DFT results

## MoVS2Se2 in P-6m2, neutral Se-on-Mo antisite, 24-atom cell, from the pure elements
vdW-DF2 results
remark: doubtful: it includes the strain energy of another functional's geometry
formation energy: 5.97 eV

## HgZn4S5 in I-4, neutral S vacancy (next to 1 Hg and 3 Zn), 30-atom cell, from the pure elements
r2SCAN+D4 results
formation energy: 2.56 eV

## Nb5Fe4Si4 in I4/m, No. 87, point defect Fe_Si^×, 26-atom cell, from the pure elements
SevenNet-0 (machine-learned potential) results
formation energy: 2.17 eV

## Ru6IrAg in P4/mmm, neutral Ag vacancy, 32-atom cell, from the pure elements
MACE-MPA-0 (machine-learned potential) results
formation energy: 1.17 eV

## Ti2FeAl3 in P63/mmc, No. 194, point defect Fe_Ti^×, 36-atom cell, from the pure elements
r²SCAN results
remark: doubtful
formation energy: 1.13 eV

## Ta2NbIn2S6 in C2, neutral In vacancy, 33-atom cell, from the pure elements
r²SCAN results
remark: doubtful: the cells may differ in a second way, such as a distortion that only some of them made, so their differences needn't come from the stated change
formation energy: 0.40 eV

## HfSn3S5Se3 in Pm, No. 6, point defect Vac_S^× (site 2 of 5), 36-atom cell, from the pure elements
PET-OMat-S (machine-learned potential) results
remark: doubtful: it includes the strain energy of another functional's geometry
formation energy: 2.13 eV

## Hf9In2Al in P4/mmm, No. 123, point defect Vac_In^×, 24-atom cell, from the pure elements
PET-OMAD-S (machine-learned potential) results
formation energy: 3.08 eV